Task: estimate the rVV10 result for titanium ditelluride [R-3m].
Answer: electronic DOS in a window of about ±0.2 eV centered on the Fermi energy 0.521 states/eV per atom and mean Fermi speed 3.735 10⁵ m/s

Task: estimate the WC result for the (10-10) surface of Y3Au2Ag3 [P-62m] (12.8 Å film).
Answer: electronic DOS in a window of about ±0.2 eV centered on the Fermi energy 0.812 states/eV per atom

Q: What does HSE12s give for a (100)-oriented film of ZrAu2 (thickness: approx. 7 Å)?
A: The electronic DOS in a window of about ±0.2 eV centered on the Fermi energy is 0.574 states/eV per atom.

Q: What does HISS give for Ti4RuCoCu2 [P4mm]?
A: The electronic DOS in a window of about ±0.2 eV centered on the Fermi energy is 0.436 states/eV per atom, the spin polarization P close to the Fermi level is 9.13 % and the highest spin magnetic moment among all atomic sites is 1.956 μB.

Q: What does GGA-PBEsol give for a (11-20)-oriented surface of Ba5Sr2 [R-3m] (10.2 Å slab)?
A: The electronic DOS in a window of about ±0.2 eV centered on the Fermi energy is 1.252 states/eV per atom.

Task: estimate the PBEsol+U result for the (10-10) surface of Ag2CrO2 [P-3m1] (7.6 Å film).
Answer: electronic DOS in a window of about ±0.2 eV centered on the Fermi energy 0.260 states/eV per atom, spin polarization P close to the Fermi level 56.87 % and highest spin magnetic moment among all atomic sites 2.934 μB

Q: What does GGA-PBEsol give for a (10-10)-oriented surface of PdZn5 [P-62m] (4.1 Å slab) (remark: doubtful)?
A: The electronic DOS in a window of about ±0.2 eV centered on the Fermi energy is 0.567 states/eV per atom.

Q: What does r2SCAN+D3(BJ) give for a (11-20)-oriented surface of LaY4Se5 [R-3m] (8.1 Å slab)?
A: The electronic DOS in a window of about ±0.2 eV centered on the Fermi energy is 0.588 states/eV per atom.